Simulation summary

Formula  Symmetry  Functional  Result
CdBi2  I4/mmm  r2SCAN+rVV10  electron occupation of the 4d subshell per cadmium atom 10; normalized first moment of the occupied Cd 4d projected density of states about EF -9.17 eV; electron occupation of the 6s subshell per bismuth atom 1.9; normalized first moment of the occupied Bi 6s projected density of states about EF -11.01 eV; electron occupation of the 6p subshell per bismuth atom 3.4; normalized first moment of the occupied Bi 6p projected density of states about EF -2.81 eV
triclinic Na2AgCuF8  P-1, triclinic  r²SCAN  electron occupation of the 4d subshell per silver atom 8.9; Ag 4d-band center vs. VBM (occupied states) -3.15 eV; electron occupation of the 3d subshell per copper atom 8.8; Cu 3d-band center vs. VBM (occupied states) -2.29 eV; electron occupation of the 2p subshell per fluorine atom 5.6; F 2p-band center vs. VBM (occupied states) -2.27 eV
orthorhombic Cs4Cl3F  Cmmm, orthorhombic  r2SCAN+rVV10  electron occupation of the 5p subshell per cesium atom 6.0; Cs 5p-band center vs. VBM (occupied states) -6.00 eV; electron occupation of the 3p subshell per chlorine atom 5.8; Cl 3p-band center vs. VBM (occupied states) -0.47 eV; electron occupation of the 2p subshell per fluorine atom 5.9; F 2p-band center vs. VBM (occupied states) -0.72 eV
Sc4SiTe3  I4/mmm  r²SCAN  electron occupation of the 3d subshell per scandium atom 1.9; normalized first moment of the occupied Sc 3d projected density of states about EF -2.71 eV; electron occupation of the 3p subshell per silicon atom 3.4; normalized first moment of the occupied Si 3p projected density of states about EF -2.09 eV; electron occupation of the 5s subshell per tellurium atom 1.7; normalized first moment of the occupied Te 5s projected density of states about EF -12.72 eV
tetragonal YFe2SiP  I4mm, tetragonal  r²SCAN  electron occupation of the 4d subshell per yttrium atom 2.3; normalized first moment of the occupied Y 4d projected density of states about EF -3.22 eV; electron occupation of the 3d subshell per iron atom 6.9; normalized first moment of the occupied Fe 3d projected density of states about EF -2.50 eV; electron occupation of the 3p subshell per silicon atom 3.1; normalized first moment of the occupied Si 3p projected density of states about EF -3.85 eV
cubic NiInSb  F-43m, cubic  r²SCAN  electron occupation of the 3d subshell per nickel atom 9.0; normalized first moment of the occupied Ni 3d projected density of states about EF -2.15 eV; electron occupation of the 5s subshell per indium atom 1.3; normalized first moment of the occupied In 5s projected density of states about EF -6.06 eV; electron occupation of the 5p subshell per indium atom 2.0; electron occupation of the 5s subshell per antimony atom 1.6
tetragonal NbFePd14  P4/mmm, tetragonal  r²SCAN  electron occupation of the 4d subshell per niobium atom 3.8; normalized first moment of the occupied Nb 4d projected density of states about EF -3.41 eV; electron occupation of the 3d subshell per iron atom 6.3; normalized first moment of the occupied Fe 3d projected density of states about EF -4.09 eV; electron occupation of the 4d subshell per palladium atom 9.3; normalized first moment of the occupied Pd 4d projected density of states about EF -2.75 eV
monoclinic La5YTe6  C2/m, monoclinic  r2SCAN+rVV10  electron occupation of the 5p subshell per tellurium atom 4.4; normalized first moment of the occupied Te 5p projected density of states about EF -4.12 eV
Ca2RhPtSn4  Amm2  r²SCAN  electron occupation of the 5p subshell per tin atom 2.9; normalized first moment of the occupied Sn 5p projected density of states about EF -3.22 eV
LaRh2As  Cmcm  r²SCAN  electron occupation of the 5d subshell per lanthanum atom 2.0; normalized first moment of the occupied La 5d projected density of states about EF -2.85 eV; electron occupation of the 4f subshell per lanthanum atom 0.2; normalized first moment of the occupied La 4f projected density of states about EF -2.00 eV; electron occupation of the 4d subshell per rhodium atom 8.3; normalized first moment of the occupied Rh 4d projected density of states about EF -2.81 eV
Ba3Al2Te6  C2/c  r2SCAN+rVV10  electron occupation of the 5p subshell per barium atom 6.0; Ba 5p-band center vs. VBM (occupied states) -13.19 eV; electron occupation of the 3p subshell per aluminum atom 1.9; electron occupation of the 5s subshell per tellurium atom 1.8; Te 5s-band center vs. VBM (occupied states) -10.29 eV; electron occupation of the 5p subshell per tellurium atom 4.9
tetragonal LaSc3Ag2  P4/mmm, tetragonal  r²SCAN  electron occupation of the 4d subshell per silver atom 9.7; normalized first moment of the occupied Ag 4d projected density of states about EF -5.29 eV